Compound & Space group & Functional & Transverse speed of sound in a polycrystal [km/s] & Elastic Debye temperature [K] \\
\hline
Mg$_2$Au$_4$Se$_5$S$_3$ & P1 & PET-OMat-S (machine-learned potential) & 1.742 & 207.7 \\